DFT results

compound  symmetry  case  theory  remark  result
TaN  P-6m2  B migration by the interstitial mechanism, at rest B takes a site of N and pushes that atom out  DFT (r2SCAN)  not checked against measurements; the path seems to pass a lower site, so the real barrier is higher; reaching this path from the most stable site may cost more  migration barrier for diffusion within the (001) plane (without zero-point energy) 0.61 eV; migration barrier for diffusion within the (001) plane (with zero-point energy) 0.58 eV
orthorhombic Ni$_2$Si  Pnma  O diffusing interstitially  r2SCAN+rVV10 on rescaled r2SCAN geometries  not checked against measurements  migration barrier for diffusion within the (001) plane (without zero-point energy) 1.34 eV; migration barrier for diffusion within the (001) plane (with zero-point energy from r2SCAN) 1.34 eV
trigonal Ta$_2$N  P-31m  H diffusing interstitially  PBEsol on rescaled r2SCAN geometries  not checked against measurements; reaching this path from the most stable site may cost more  migration barrier for diffusion within the (001) plane (without zero-point energy) 0.54 eV; migration barrier for diffusion within the (001) plane (with zero-point energy from r2SCAN) 0.62 eV
hexagonal Ru  P6$_3$/mmc  Br diffusing interstitially  RPBE on rescaled r2SCAN geometries  not checked against measurements; the small cell strains the interstitial, raising its energy; the small cell strains the saddle, raising its energy  migration barrier for diffusion within the (001) plane (without zero-point energy) 0.60 eV; migration barrier for diffusion within the (001) plane (with zero-point energy from r2SCAN) 0.59 eV
tetragonal TiAl$_3$  I4/mmm  F diffusing interstitially  RPBE on rescaled r2SCAN geometries  not checked against measurements  migration barrier for diffusion within the (001) plane (without zero-point energy) 0.16 eV; migration barrier for diffusion within the (001) plane (with zero-point energy from r2SCAN) 0.14 eV
Ru2Al3  I4/mmm  Cl migration by the interstitial mechanism  RPBE on rescaled r2SCAN geometries  not checked against measurements; reaching this path from the most stable site may cost more  migration barrier for diffusion within the (001) plane (without zero-point energy) 1.45 eV; migration barrier for diffusion within the (001) plane (with zero-point energy from r2SCAN) 1.43 eV
tetragonal NbAl$_3$  I4/mmm  O diffusing interstitially  r2SCAN+rVV10 on rescaled r2SCAN geometries  not checked against measurements  migration barrier for diffusion within the (001) plane (without zero-point energy) 0.56 eV; migration barrier for diffusion within the (001) plane (with zero-point energy from r2SCAN) 0.58 eV
hexagonal Ti$_2$AlC  P6$_3$/mmc  H diffusing interstitially  r2SCAN+rVV10 on rescaled r2SCAN geometries  not checked against measurements  migration barrier for diffusion within the (001) plane (without zero-point energy) 0.39 eV; migration barrier for diffusion within the (001) plane (with zero-point energy from r2SCAN) 0.35 eV
TiAl  P4/mmm  N migration by the interstitial mechanism  DFT (r2SCAN)  not checked against measurements; run without spin, though r2SCAN would give the crystal moments; reaching this path from the most stable site may cost more  migration barrier for diffusion within the (001) plane (without zero-point energy) 2.16 eV; migration barrier for diffusion within the (001) plane (with zero-point energy) 2.13 eV